- crystalline silicon (Fd-3m) with 7.7×10²⁰ cm⁻³ of oxygen impurities occupying 1.56% of the lattice sites, neutral dopants in a periodic supercell, undoped r2SCAN lattice parameters, C$_{2v}$ site symmetry, without SOC: LAK on r2SCAN geometries (remark: not checked against measurements; other states lie between the host-like edges) calculated gap between occupied and unoccupied bands of the doped supercell at the sampled k-points 0.527 eV